PtAu (space group P4/mmm) was studied in PW91, where its N(E) within ~0.2 eV of E<sub>F</sub> equals 1.029 states/eV per atom.
A (0001) slab of Mg<sub>3</sub>Au (approximately 8 Å thick, with Mn on the outermost Mg sites) was studied in PBE, where its N(E) within ~0.2 eV of E<sub>F</sub> equals 0.499 states/eV per atom, its spin polarisation of the electronic states near the Fermi level equals -2.59 % and its largest atomic spin magnetic moment equals 3.955 Bohr magnetons.
Within WC, VCoSi (100) (space group #62) (film 5.9 angstroms in thickness) (remark: doubtful) is found to have a N(E) within ~0.2 eV of E<sub>F</sub> of 0.782 states/eV per atom.
hcp Cu (0001) (space group #194) (film 10.3 angstroms in thickness) was studied in PBEsol, where its N(E) within ~0.2 eV of E<sub>F</sub> equals 0.351 states/eV per atom.